With r2SCAN+rVV10, we obtain for Zn(BF4)2 (C2/m) an elastic modulus c44 of 13.8 GPa, an elastic modulus c55 of 19.3 GPa, an elastic modulus c66 of 6.3 GPa, an elastic modulus c15 of -10.4 GPa, an elastic modulus c25 of -4.4 GPa and an elastic modulus c35 of -4.3 GPa.